Calculated properties

formula; space group; system; theory; remark; result; experiment
1T-lithium titanium disulfide (101̄0) surface; -; 14.7 Å film; GGA-PBEsol; -; surface energy γ 0.7 J/m^2; -
Fe2P-type Pt₂Ge (101̄0) surface; P6̄2m; 5.9 Å film; PW91; -; theoretical E_gap 0.0 eV; -
vanadium dioxide(R); -; -; PW91; -; "density of electronic states g(E) within roughly 0.4 eV on either side of the Fermi level 0.543 states/eV per atom; spin polarisation of the electronic states near the Fermi level 86.13 %; max. atomic spin moment ms 1.025 μ_B"; -
ZrSn3Se8; P-3m1; -; HSE; -; theoretical E_gap 0.8 eV; -
monoclinic TiPtSe₃Te; Pm; two-dimensional structure, 2 layers; r2SCAN+rVV10; doubtful; conduction band minimum below the vacuum level 5.0 eV; -
Cu2SO4; Fddd; neutral O vacancy, 28-atom cell; r2SCAN+D3(BJ); -; maximum host-atom displacement Δr_max 0.281 angstrom; -
cubic niobium-tin (1 1 1) surface; Pm3̄m; 7.2 Å film; WC; -; theoretical E_gap 0.0 eV; bulk Nb3Sn (phase not stated): band gap 0 eV (a metal, no gap)
CoNiAl2; P21; (100) surface, 9.2 Å film; MACE-MPA-0 (machine-learned potential); -; surface energy γ 1.9 J/m^2; -
chalcopyrite Ga₂PAs; I4̄2d; -; GFN1-xTB (tight binding); -; "elastic stiffness c44 43.40 GPa; Poisson's ratio νH in the Hill approximation 0.275; empirically estimated Vickers hardness 5.094 GPa; isotropic aggregate VP 4.970 km/s; aggregate shear-wave velocity VS 2.770 km/s; Debye temperature (elastic) 322.1 K"; -
tetragonal Si₂GeSn; P4̄m2; neutral tin vacancy (V_Sn), 32-atom cell, from the pure elements; AM05; doubtful: it includes the strain energy of another functional's geometry; E_form 3.2 eV; -
orthorhombic zirconia; Pbcn; neutral zirconium vacancy (V_Zr), 24-atom cell; GGA-PBE; -; "total spin moment per cell 4 μ_B; max. atomic spin moment ms 0.664 μ_B"; -
trigonal Ti₃Nb₃Al₂C₄; P3m1; -; DFT-LDA; -; formation enthalpy -0.8 eV atom⁻¹; -
monoclinic TaTi₃Ge₂Si₆; C2; -; r²SCAN; -; formation enthalpy -0.5 eV atom⁻¹; -
cubic BST50; Fm3̄m; -; HSE; doubtful: it includes the strain energy of another functional's geometry; ΔH_mix relative to SrTiO₃ (I4/mcm) and BaTiO₃ (I4/mcm) 8.003 meV atom⁻¹; -
Al2B4PN5; C222; -; GGA-PBEsol; -; formation enthalpy -0.8 eV atom⁻¹; -
Al5GaN6; P31m; (10-10) surface, 9.4 Å film; HSE06@PBE; -; theoretical E_gap 4.1 eV; -